## ZrV2S4Se2 in #164
rVV10 results
lowest optical-branch frequency at the BZ center (negative for an imaginary mode): 27.70 1/cm

## L1₂-ordered Pt3Ag, under biaxial strain of +1.6% in the (001) plane
HSE06 hybrid DFT results
lowest optical-branch frequency at the BZ center (negative for an imaginary mode): 113.0 1/cm

## RuNiGe2 in #123
MACE-MPA-0 (machine-learned potential) results
lowest optical-branch frequency at the BZ center (negative for an imaginary mode): 68.91 1/cm

## antiperovskite tetracobalt nitride, under biaxial strain of -1.5% in the (111) plane
SevenNet-0 (machine-learned potential) results
lowest optical-branch frequency at the BZ center (negative for an imaginary mode): 75.73 1/cm

## ZnGa2SiAs4 in I-42m, -1% biaxial strain in the (100) plane
HSE06 hybrid DFT results
lowest optical-branch frequency at the BZ center (negative for an imaginary mode): 79.77 1/cm

## CaIrRuSi2 in #119, in the unit cell of CaIrRuGe2
r2SCAN meta-GGA results
lowest optical-branch frequency at the BZ center (negative for an imaginary mode): 146.3 1/cm

## Co6ZnGaSi4 in #191
DFT (PBEsol) results
lowest optical-branch frequency at the BZ center (negative for an imaginary mode): 65.72 1/cm

## FrCs3I4 in #65
r2SCAN meta-GGA results
lowest optical-branch frequency at the BZ center (negative for an imaginary mode): 18.02 1/cm
one-third of the trace of the high-frequency dielectric tensor: 2.639
n_avg (long-wavelength limit, mean over directions): 1.625

## Fe2GaV in Fm-3m, -2.25% biaxial strain in the (001) plane
DFT (PBEsol) results
lowest optical-branch frequency at the BZ center (negative for an imaginary mode): 208.4 1/cm

## ordered Mg0.25Zn0.75S0.5Se0.5 in #160, uniaxial [0001] strain of +0.5%
DFT (PBEsol) results
lowest optical-branch frequency at the BZ center (negative for an imaginary mode): 43.63 1/cm
one-third of the trace of the high-frequency dielectric tensor: 6.107
n_avg (long-wavelength limit, mean over directions): 2.471
signed birefringence (nε − nω): -0.014

## Cd5Mg3Se4Te4 in R3m
MACE-MPA-0 (machine-learned potential) results
lowest optical-branch frequency at the BZ center (negative for an imaginary mode): 15.38 1/cm

## ordered Zn0.2Cd0.8S0.4Se0.6 in #160, under biaxial strain of -1% in the (0001) plane
Stillinger-Weber (force field) results
lowest optical-branch frequency at the BZ center (negative for an imaginary mode): 43.92 1/cm

## In2BiSe in #166
HSE06 hybrid DFT results
lowest optical-branch frequency at the BZ center (negative for an imaginary mode): 67.07 1/cm

## Mg2CdHg4S7 in #160, under biaxial strain of +1.5% in the (0001) plane
PET-MAD-S 1.6+D3(BJ) (machine-learned potential) results
lowest optical-branch frequency at the BZ center (negative for an imaginary mode): 16.03 1/cm

## TiSi3C4 in #38
PET-OMAD-S (machine-learned potential) results
lowest optical-branch frequency at the BZ center (negative for an imaginary mode): 177.3 1/cm

## NaSnAs in #156
PET-OMat-S+D3(BJ) (machine-learned potential) results
lowest optical-branch frequency at the BZ center (negative for an imaginary mode): 123.2 1/cm